Calculated properties

[PBEsol+U] CuV3O8 (space group Cm): electronic dielectric constant = 5.99, vibrational part of the static dielectric constant = 14.5, refractive index n = 2.45, Δn = 0.274, below-bandgap Fresnel reflectance = 0.176, electronic polarizability = 23.2 Å³ per formula unit
[r²SCAN+rVV10 and HSE06] C2H7GdO8S (space group P-1): electronic dielectric constant = 2.64, vibrational part of the static dielectric constant = 3.58, refractive index n = 1.62, Δn = 0.070, below-bandgap Fresnel reflectance = 0.057, electronic polarizability = 14.5 Å³ per formula unit
[HSE06] CrSO4·3H2O (space group Cc): electronic dielectric constant = 2.43, refractive index n = 1.56, Δn = 0.037, below-bandgap Fresnel reflectance = 0.047, electronic polarizability = 10.7 Å³ per formula unit
[HSE06] PbB4O7 (space group Pmn2_1): electronic dielectric constant = 3.60, refractive index n = 1.90, Δn = 0.007, below-bandgap Fresnel reflectance = 0.096, electronic polarizability = 11.4 Å³ per formula unit [expt.: refractive index 1.935 (at 589 nm, higher of two listed indices)]
[r²SCAN and r²SCAN+rVV10] C2H4Cl2Pt (space group P-1): electronic dielectric constant = 3.41, vibrational part of the static dielectric constant = 0.42, refractive index n = 1.85, Δn = 0.298, below-bandgap Fresnel reflectance = 0.088, electronic polarizability = 12.8 Å³ per formula unit
[r²SCAN] cubic La2O3 (space group Ia-3): electronic dielectric constant = 3.99, vibrational part of the static dielectric constant = 13.3, refractive index n = 2.00, Δn = 0.000, below-bandgap Fresnel reflectance = 0.111, electronic polarizability = 11.0 Å³ per formula unit [expt.: La2O3 (P-3m1): electronic permittivity 4 (refractive index squared), refractive index 2.03 (at 589 nm)]
[r²SCAN+U and HSE06] ScCrV2O6 (space group P1): electronic dielectric constant = 5.04, vibrational part of the static dielectric constant = 9.77, refractive index n = 2.25, Δn = 0.068, below-bandgap Fresnel reflectance = 0.147, electronic polarizability = 14.3 Å³ per formula unit
[r²SCAN+U and HSE06] SrWF5 (space group C2/c): electronic dielectric constant = 2.16, vibrational part of the static dielectric constant = 2.75, refractive index n = 1.47, Δn = 0.020, below-bandgap Fresnel reflectance = 0.036, electronic polarizability = 8.22 Å³ per formula unit